Simulation summary

gaseous RuCl2(CO) (name: carbonyldichlororuthenium) was studied in CCSD(T)//ωB97X-D3(BJ) (remark: not checked against measurements; a ground state's spin is unsure), where its adiabatic ionisation energy equals 9.24 eV.
gaseous BaI (name: barium monoiodide) was studied in CCSD(T)//ωB97X-D3(BJ) (remark: not checked against measurements; the ion may have a lower form; the neutral has a lower form), where its adiabatic ionisation energy equals 5.06 eV.
Within PBE0-D3(BJ)//ωB97X-D3(BJ), gaseous i-C3F7CN (name: heptafluoroisobutyronitrile) (remark: not checked against measurements; DFT may falsely share the charge between the ion's pieces) is found to have an adiabatic ionization energy (the cation is much stretched) of 12.09 eV.
Within B2GP-PLYP-D3(BJ)//ωB97X-D3(BJ), gaseous LaCp (name: (cyclopentadienyl)lanthanum) (remark: not checked against measurements; a ground state's spin is unsure) is found to have an adiabatic ionisation energy of 4.83 eV.
Within B2GP-PLYP-D3(BJ)//ωB97X-D3(BJ), gaseous IrF3(NH2) (name: amidotrifluoroiridium) (remark: not checked against measurements; a ground state's spin is unsure) is found to have an adiabatic ionisation energy of 10.44 eV.
gaseous TiCl3(OEt) (name: trichloro(ethoxo)titanium) was studied in PBE0-D3(BJ)//ωB97X-D3(BJ) (remark: not checked against measurements; the ion is at best metastable), where its adiabatic ionisation energy equals 10.17 eV.
gaseous AsF3 (name: arsenic trifluoride) was studied in CCSD(T)//ωB97X-D3(BJ) (remark: not checked against measurements), where its adiabatic ionisation energy equals 12.28 eV, its adiabatic electron affinity equals 0.51 eV and its vertical detachment energy of the anion equals 2.89 eV.
Within ωB97M-V//ωB97X-D3(BJ), gaseous CH3C(CH2)CCH2 (remark: not checked against measurements) is found to have an adiabatic ionisation energy of 7.20 eV.
Within PBE0-D3(BJ)//ωB97X-D3(BJ), gaseous Ni(MeCp) (name: (methylcyclopentadienyl)nickel) (remark: a ground state's spin is unsure) is found to have an adiabatic ionisation energy of 6.54 eV.
Within ωB97M-V//ωB97X-D3(BJ), gaseous AlMe2(NiPr2) (name: (diisopropylamido)dimethylaluminium) (remark: not checked against measurements) is found to have an adiabatic ionisation energy of 7.23 eV.
gaseous c-C3F6 (name: hexafluorocyclopropane) was studied in CCSD(T)//ωB97X-D3(BJ) (remark: not checked against measurements), where its ionization energy (adiabatic, cation rearranged) equals 10.27 eV and its vertical detachment energy of the anion equals 1.77 eV.
Within B2GP-PLYP-D3(BJ)//ωB97X-D3(BJ), gaseous B(NH2) (name: amidoboron) (remark: not checked against measurements) is found to have an adiabatic ionisation energy of 8.84 eV.